We ran HISS on silicon dangling bond with two Si neighbors and one O neighbor, near the interface of a HfO2/SiO2 bilayer on Si(001) (0.5 Å into the Si from interface 4, the lower (001) face of Si against SiO2, total charge 0, reaction: Si-H + H2O → Si-OH + H2) (remark: one path at one site in one model; the products have a lower arrangement; not checked against measurements) and found that its energy of the final configuration relative to an isolated uncharged passivated centre and one H2O molecule in vacuum is -0.23 eV.
We ran r2SCAN+rVV10//rev-vdW-DF2 on the reaction Co(acac)2(g) + SiHCl3(g) + 2 H2(g) → CoSi(s) + 2 CH3CCH(g) + C2H4(g) + 2 CO(g) + 3 HCl(g) + 2 H2O(g) (acac: acetylacetonate) (remark: this method missed its lab check, putting depositions too far uphill) and found that its reaction energy from total electronic energies is 8.34 eV, its free energy of reaction, ΔGr, at 200 °C and a partial pressure of 1 bar for each gas is 3.32 eV, its free energy of reaction, ΔGr, at 300 °C and a partial pressure of 1 bar for each gas is 2.34 eV and its free energy of reaction, ΔGr, at 400 °C and a partial pressure of 1 bar for each gas is 1.38 eV.
We ran r2SCAN+rVV10 on a surface Mo atom (bonded to 10 Mo, and to C and Al of the adsorbate; 0.1 Å above the adsorbate-free surface's top heavy atom) beside reacted AlMe2Cl (split into C2H6Al (on Mo) and Cl (on Mo)) on Mo(110) (clean surface) (coverage 0.89 per nm²) (remark: other products may be lower) and found that its minimum bond distance r_min(Mo–Mo) is 2.62 angstrom, its d_max(Mo–Mo) is 3.21 angstrom, its bond length between surface Mo and adsorbate C is 2.51 angstrom and its bond length between surface Mo and adsorbate Al is 2.65 angstrom.
When P_Hf in m-HfO2 (charge +1, P relaxed off the site, no free-carrier scattering, 1e20 defects/cm³, averaged over directions) is calculated with HSE06 (partly with r2SCAN force constants) + T-matrix and Boltzmann transport (remark: the same calculation in r2SCAN missed its lab check on dopants that give free carriers; the defect's scattering is probably a little low; the host's anharmonic force constants fit less well than usual), the lattice contribution to the thermal conductivity at 200 K is 11.8 W m⁻¹ K⁻¹, the lattice contribution to the thermal conductivity at 400 K is 7.03 W m⁻¹ K⁻¹ and the lattice contribution to the thermal conductivity at 600 K is 5.20 W m⁻¹ K⁻¹.
When an O atom (bonded to 1 In and 2 Zn; to 1 In and 3 Zn without the defect; 2.32 Å from the defect) at an O vacancy (charge +2; the missing O was bonded to 2 In, 1 Ga and 1 Zn; nearest metals Zn at 1.8 Å, Ga at 2.5 Å, In at 2.6 Å, In at 2.7 Å and Zn at 3.5 Å) in amorphous InGaZnO_x (In/Ga/Zn molar ratio 4/2/3) is calculated with r2SCAN (remark: not checked against measurements; a learned potential made the glass; the structure isn't a minimum in HSE06; without the cell's charged background, about 0.2 eV higher per unit of positive charge; with the core hole its sign may differ), the initial-state oxygen 1s core-electron binding energy minus its mean value in the film without defects is -0.07 eV and the defect-induced initial-state shift in the O 1s binding energy of the same atom is 0.22 eV.
We ran PBE0-D3(BJ) on the gas-phase reaction Ni(C2Me2)(CO)3 → Ni(CO)3 + butyne (C2Me2: 2-butyne, butyne: 2-butyne) and found that its closest Ni···C distance to the leaving ligand in the undissociated reactant is 2.150 angstrom, its d_max(Ni-C) to the leaving ligand in the reactant is 2.174 angstrom, its overall Wiberg-Mayer bond order between the leaving ligand and the rest of the complex is 0.35, its sum of Bader atomic charges over the leaving ligand in the reactant is 0.04 e and its electronic dissociation energy with fragments kept at their geometries in the reactant is 120 kJ/mol.
When Ta_As in monoclinic As2Se3 [P2_1/c] (on the 4e site with 3 Se neighbours at a mean 2.42 Å) is calculated with HSE06 (remark: this charge state isn't settled), the d_min(Ta–Se), q = +2 is 2.36 angstrom, the Ta dopant offset from the lattice site at q = +2 is 0.69 angstrom, the d_min(Ta–Se), q = +1 is 2.40 angstrom, the Ta dopant offset from the lattice site at q = +1 is 0.60 angstrom, the d_min(Ta–Se), q = 0 is 2.31 angstrom and the Ta dopant offset from the lattice site at q = 0 is 0.83 angstrom.
When a 3-atom Ti cluster on TiN(111) capped by 1 ML O occupying the N sites of the following layer (lowest flat-lying form) is calculated with r2SCAN+rVV10 (remark: its magnetic state differs between methods; an idealized termination), the shortest Ti-Ti distance in the cluster is 2.79 angstrom, the shortest distance to a surface O atom is 2.01 angstrom, the net spin magnetization of the cluster by Hirshfeld partitioning is 4.5 μ_B and the energy to detach the cluster from the support with its shape held frozen (positive if bound) is 10.85 eV.
When the reaction Si-H* + MoCl5 → Si-MoCl4* + HCl on H-passivated Si(100)-2×1 with each dimer atom bonded to one H (1.18 nm² cell) is calculated with r2SCAN+rVV10 (remark: not checked against measurements), the energy of the adsorbed products relative to the separated reactants is -0.46 eV, the ΔE, separated reactants → separated products is -0.27 eV and the desorption energy of the gaseous by-product is 0.20 eV.
When the Σ3 (110)/(114)[1-10] asymmetric tilt grain boundary in rock-salt ZrN is calculated with r2SCAN (remark: not checked against measurements; the cut leaves faces that lie above the crystal's plain ones), the W_sep (work of separation) is 4.05 J/m².
When the P21/c monoclinic phase of ZrO2 with Mn dopants at 9.38% of cation sites and charge-neutralizing O vacancies at 4.69% of sites (stress-free, one quasi-random Zr29Mn3O61 cell) is calculated with PBEsol (remark: not checked against measurements), the minimum pseudocubic lattice parameter is 5.147 angstrom, the bpc (apc ≤ bpc ≤ cpc) is 5.176 angstrom and the max(apc, bpc, cpc) is 5.303 angstrom.
When Ti-substituted Pca2₁ Hf0.5Zr0.5O2, 9.38% of cation sites (stress-free, one quasi-random Zr15Hf14Ti3O64 cell, uniform polarization reversal with oxygen crossing the cation planes, through Pbcm) is calculated with PBEsol (remark: not checked against measurements), the activation barrier for ferroelectric switching is 132.0 meV per formula unit, the energy of the polarization-reversed state with respect to the starting state, for a fixed dopant arrangement is 1.0 meV per formula unit and the Psp (half the switching charge along c) is 70.7 μC/cm2.
When H-atom loss on electron ionization of gaseous AlH(NH3) (products: Al(NH3)⁺ + H + 2 e⁻) is calculated with PBE0-D3(BJ)//ωB97X-D3(BJ) (remark: not checked against measurements), the thermodynamic threshold (T = 0 K) is 7.95 eV.
We ran CCSD(T)//ωB97X-D3(BJ) on the gas-phase DEA pathway from PH2(OH) to the fragment anion OH⁻ and its neutral counterpart PH2 (remark: not checked against measurements) and found that its thermodynamic threshold (T = 0 K) is 1.97 eV.
When gas-phase negative ion formation via e⁻ + MoOFCl → MoOF⁻ + Cl is calculated with ωB97M-V//ωB97X-D3(BJ) (remark: not checked against measurements), the thermodynamic threshold (T = 0 K) is 2.99 eV.
When monoclinic Hf0.5Zr0.5O2 of space group P21/c doped with Al (6.25% of cation sites) and Y (6.25% of cation sites), compensated by vacancies on 3.12% of O sites (stress-free, one quasi-random Hf14Zr14Al2Y2O62 cell) is calculated with r2SCAN (remark: not checked against measurements), the energy relative to the polar orthorhombic Pca2_1 phase is -47.4 meV per formula unit.
When the gas-phase dissociative ionization e⁻ + GeH2(NCMe) → GeH2 + MeCN⁺ + 2 e⁻ (NCMe: acetonitrile) is calculated with ωB97M-V//ωB97X-D3(BJ) (remark: not checked against measurements), the thermodynamic threshold (T = 0 K) is 12.50 eV.
We ran TASK on r2SCAN geometries on In2O3 (cubic, Ia-3) with 6.25% Sn occupancy of the In sublattice (1.9×10²¹ cm⁻³) (periodic array of neutral dopants, site beside 6 O, at the undoped r2SCAN lattice, site symmetry -3, no spin-orbit coupling) (remark: not checked against measurements; another form is close in energy, and other methods may prefer it) and found that its number of conduction-band electrons per donor is 1.
We ran r2SCAN on r2SCAN+rVV10 geometries on a surface Ru atom (bonded to 6 Al and 4 Ru, and to 2 C of the adsorbate; 0.2 Å above the adsorbate-free surface's top heavy atom) beside intact adsorbed tricarbonyl(1,3-cyclohexadiene)ruthenium on bare RuAl(110) (coverage 1.00 per nm²) and found that its ground-state partial charge on Ru from Bader analysis is -1.00 e and its final-state Bader charge of Ru, including the core-hole charge is -0.99 e.
We ran r2SCAN with HSE06 band edges on Pt_Si in orthorhombic Si2ON2 [Cmc2_1] (remark: spin-orbit coupling matters here, and is left out; less sure for a partly filled d or f shell; the host's gap may be too narrow) and found that its (0/1+) level relative to the valence band maximum is 1.41 eV, its (0/1+) level's depth below the conduction band minimum is 5.21 eV, its (1−/0) level relative to the valence band maximum is 2.59 eV, its (1−/0) level's depth below the conduction band minimum is 4.03 eV, its (2−/1−) level relative to the valence band maximum is 4.08 eV and its (2−/1−) level's depth below the conduction band minimum is 2.53 eV.
We ran r2SCAN+rVV10//rev-vdW-DF2 on cleavage of SiICH2CHCH2* into CH2CHCH2* and SiI* on MnP-type RhSi(011) terminated by Si (axis convention b < a < c) (remark: the same calculation in rev-vdW-DF2 missed its lab check) and found that its ETS − EIS, with the adsorbed reactant as initial state is 1.01 eV.
When slip by 1/2[11-1] on the (112) plane in cubic RuSi [Pm-3m] is calculated with LDA on r2SCAN geometries (remark: not checked against measurements), the generalized stacking fault energy (GSFE) at the end of the slip path, relaxed only normal to the fault plane is 1908 mJ/m².
When a Ga atom (with a share of the trapped electrons; neighbours O at 1.86, 1.89 and 1.94 Å; nearest metal In at 2.71 Å; 1.7 Å from the defect) at an O vacancy (charge 0; the missing O was bonded to 3 In and 1 Ga; nearest metals In at 1.7 Å, Ga at 1.7 Å, In at 2.6 Å, In at 2.8 Å and In at 3.5 Å) in amorphous In-Ga-Zn oxide (In:Ga:Zn = 3:1:1) is calculated with HSE06 on r2SCAN geometries (remark: such values missed their lab check; a learned potential made the glass), the quadrupole interaction constant C_Q of the ⁷¹Ga nucleus is 15.7 MHz and the asymmetry parameter η of the electric field gradient tensor is 0.58.
When Al on N's site in a stack of monoclinic HfO2(010) between TiN(001) electrodes (2.4 Å from the electrode's outer plane at interface 1, at a site bonded to 5 Ti, 9.4×10¹³ per cm²) is calculated with LAK (remark: one site in one model; the defect moves or rebonds away from this site; not checked against measurements), the formation energy at the electrode's Fermi level (against fcc Al and N2 molecules) is 3.23 eV.
When the etch reaction YF3(s) + HI(g) → YF2I(g) + HF(g) of solid YF3 [Pnma] is calculated with HSE06-D3(BJ)//r2SCAN+rVV10 (remark: only r2SCAN+rVV10 has a lab check's verdict), the overall reaction energy per removed atom is 4.42 eV.
We ran r2SCAN on polar Pca2₁ Hf0.5Zr0.5O2 containing Ca on 3.12% of cation sites together with compensating O-site vacancies on 1.56% of O sites ((001) film at +1% biaxial strain, one quasi-random Zr16Hf15CaO63 cell, single domain, axis 1 the long one and 3 along the polarization as counted from fluorite) (remark: not checked against measurements) and found that its stiffness coefficient C44 is 83 GPa, its stiffness coefficient C55 is 71 GPa and its stiffness coefficient C66 is 105 GPa.
When an In atom (neighbours O at 2.02, 2.03, 2.14, 2.26 and 2.61 Å; nearest metal Ga at 3.16 Å; 4.32 Å from the defect) at an O vacancy (charge +1; the missing O was bonded to 3 Ga; nearest metals Ga at 1.8 Å, Ga at 2.0 Å, Ga at 2.4 Å, Ga at 2.8 Å and Zn at 3.4 Å) in amorphous InGaZnO4 generated with a cooling rate of 3 K/ps is calculated with HSE06 on r2SCAN geometries (remark: not checked against measurements; a learned potential made the glass; this method's Ga and In couplings were 30 to 70% too small in two measured radicals; the isotropic part lacks core polarization; this form is never the stable one in HSE06), the isotropic hyperfine constant A_iso of ¹¹⁵In is -24.0 MHz, the ¹¹⁵In HFCC (smallest-magnitude principal component) is -22.8 MHz, the intermediate-magnitude principal value of the ¹¹⁵In hyperfine tensor is -24.0 MHz and the principal value of A(¹¹⁵In) with the largest magnitude is -25.1 MHz.
We ran r2SCAN+rVV10 on the initially bare bixbyite In2O3(111) surface after replacement of 6.8 O/nm² with F (2 F per O replaced) (1.78 nm² cell) (remark: a rebuilt layer, which a real surface needn't reach; from a provisional projection) and found that its average ICOHP of the F-In bonds for added F coordinated to 2 In is -3.38 eV and its mean BO(F–In) by ICOBI, added F bonded to 2 In is 0.33.
When a rutile cell of 8 TiO2 formula units with 2 Ti replaced with Al and 1 O atom removed (lowest arrangement found, (100) film at -2% biaxial strain, space group P1, the ideal rutile cell's axes) is calculated with PBEsol on r2SCAN+rVV10 geometries (remark: this method missed its lab check), the ion-clamped dielectric constant in the a direction is 5.68, the bb component of the electronic dielectric tensor is 5.46 and the cc component of the high-frequency dielectric tensor ε∞ is 6.52.
We ran TASK on r2SCAN geometries on SiGe (space group F-43m) doped with 8.7×10²⁰ cm⁻³ P occupying 3.7% of the Si sublattice (ordered alloy, periodic array of neutral dopants, at the undoped r2SCAN lattice, no spin-orbit coupling) (remark: not checked against measurements) and found that its VBM shift upon doping, with host-core alignment is -0.064 eV, its retained spectral weight at the valence band maximum (VBM) is 98 %, its fraction of the valence band edge state on phosphorus is 1.5 %, its doping-induced conduction band edge shift (aligned at the host cores) is -0.074 eV, its unfolded spectral weight of the conduction band minimum is 97 % and its projection of the CBM state onto P is 4.1 %.
When H2 adsorbed on amorphous SiO2 with 4.1 OH per nm², carrying the product of O-H* + MoO2Br2 → O-MoO2Br* + HBr (1.45 nm² cell) is calculated with transition-state theory on ωB97M-V//r2SCAN+rVV10 (remark: not checked against measurements; one patch of a glass that a learned potential made; the slab has a lower form), the Arrhenius activation energy of molecular desorption at 250 °C is 0.05 eV, the base-10 logarithm of the rate constant for desorption of the intact molecule in s⁻¹ at 150 °C is 12.4, the base-10 logarithm of the rate constant for desorption of the intact molecule in s⁻¹ at 250 °C is 12.6, the base-10 logarithm of the rate constant for desorption of the intact molecule in s⁻¹ at 350 °C is 12.6 and the base-10 logarithm of the rate constant for desorption of the intact molecule in s⁻¹ at 450 °C is 12.7.
We ran B2GP-PLYP-D3(BJ)//ωB97X-D3(BJ) on gaseous Se(SiH3)2 (name: bis(silyl)selenium) (remark: not checked against measurements; the ion is at best metastable) and found that its adiabatic electron affinity is -0.07 eV and its anion VDE is 1.78 eV.